When the reaction MoCp(CO)2(NO)* → MoCp(CO)(NO)* + CO* on Mo(321) precovered with 10.8 NH per nm² (periodic surface cell of 1.67 square nanometres) is calculated with rev-vdW-DF2 (remark: the saddle has no imaginary mode on a rigid slab; an earlier saddle may be higher), the Mo-C separation at the saddle point for the dissociating bond is 3.27 Å, the transition-state net Bader charge of the adsorbate is -2.66 e and the change in forward activation energy on including zero-point energy is -0.04 eV.